Calculated properties

formula, symmetry, system, functional, remark, result
CuNi2Mo, P4/mmm, "(110) slab, 3.7-Å-thick slab", LDA, -, N(E) within ~0.2 eV of E_F 1.350 states/eV per atom
Y8Ca, I4/mmm, "(110) slab, 15.0-Å-thick slab", HSE06, -, N(E) within ~0.2 eV of E_F 1.700 states/eV per atom
Rh2MgCa2, P4/mbm, -, LDA, -, N(E) within ~0.2 eV of E_F 0.359 states/eV per atom
Au2Nb3, -, "slab model of the (110) surface, roughly 10 Å in thickness, outermost Nb sites occupied by Ta", r2SCAN, -, N(E) within ~0.2 eV of E_F 0.658 states/eV per atom
PdPt8, I4/mmm, -, BEEF-vdW, -, N(E) within ~0.2 eV of E_F 1.878 states/eV per atom
CuRh2W, -, "slab model of the (100) surface, thickness ≈ 8 Å, indexed as {110} in the underlying tetragonal cell, Co substituted for the outermost Cu", BEEF-vdW, -, N(E) within ~0.2 eV of E_F 1.256 states/eV per atom; spin polarisation near the Fermi level -13.91 %; largest local spin magnetic moment μ_spin 1.388 μB
Al5ZnCo4, P4/mmm, "(110) slab, 6.0-Å-thick slab", PBEsol, -, N(E) within ~0.2 eV of E_F 0.759 states/eV per atom
ZrTiN, C2/m, "(010) surface, 4.7 Å film", HSEsol, -, N(E) within ~0.2 eV of E_F 0.544 states/eV per atom
PdSe, R3m, "(11-20) surface, 21.2 Å film", r2SCAN, -, N(E) within ~0.2 eV of E_F 0.394 states/eV per atom
GaAu2Zr, Fm-3m, "(110) slab, 7.0-Å-thick slab", HSE06, doubtful, N(E) within ~0.2 eV of E_F 0.468 states/eV per atom
Sc3SeS2, Immm, "(001) surface, 16.7 Å film", r²SCAN+SOC, -, N(E) within ~0.2 eV of E_F 0.645 states/eV per atom
Au6Ca2Sb, -, "slab model of the (10-10) surface, ca. 11 Å thick, in the ordered crystal's own setting, outermost Au sites occupied by Pt", HSE12s, -, N(E) within ~0.2 eV of E_F 0.298 states/eV per atom
CuBaGe3, I4mm, "(100) slab, 9.0-Å-thick slab", r²SCAN+SOC, doubtful, N(E) within ~0.2 eV of E_F 0.311 states/eV per atom
AgNbZr2, -, "slab model of the (110) surface, ≈7-Å-thick layer", HSE06, -, N(E) within ~0.2 eV of E_F 1.080 states/eV per atom
Ni4CoFe5, P4/mmm, "(110) slab, 3.5-Å-thick slab", PBEsol, -, N(E) within ~0.2 eV of E_F 1.100 states/eV per atom; spin polarisation near the Fermi level -68.67 %; largest local spin magnetic moment μ_spin 2.895 μB
B2 ScPt, Pm-3m, "(110) surface, 11.5 Å film", r²SCAN+SOC, -, N(E) within ~0.2 eV of E_F 0.515 states/eV per atom
Sn4Ir, P4/nbm, "(100) slab, 12.7-Å-thick slab", r2SCAN, doubtful, N(E) within ~0.2 eV of E_F 0.480 states/eV per atom
CoIr2Sc3, Cmmm, "(010) slab, 13.4-Å-thick slab", HSE06, -, N(E) within ~0.2 eV of E_F 0.339 states/eV per atom; spin polarisation near the Fermi level 14.09 %; largest local spin magnetic moment μ_spin 1.828 μB
LaHfRh2, P4/mmm, "(110) surface, 4.6 Å film", r2SCAN, doubtful, N(E) within ~0.2 eV of E_F 0.641 states/eV per atom
Rh3TaTi2, P4/mmm, "(110) slab, 8.2-Å-thick slab", PBEsol, -, N(E) within ~0.2 eV of E_F 1.012 states/eV per atom
Ir2Rh, P-3m1, "(0001) surface, 6.6 Å film", PBEsol, -, N(E) within ~0.2 eV of E_F 1.454 states/eV per atom
WCu4Al3, -, "(110) film, about 8 Å thick, with Pt for the outermost Al", PBEsol, -, N(E) within ~0.2 eV of E_F 0.476 states/eV per atom
gamma′-Co3Ta, -, -, HSE06, -, N(E) within ~0.2 eV of E_F 0.340 states/eV per atom; Fermi-surface average of v_F 4.563 10⁵ m/s
Sc2Ni6Si, -, "(0001) film, about 11 Å thick (on the ordered crystal's own axes)", r2SCAN, -, N(E) within ~0.2 eV of E_F 0.427 states/eV per atom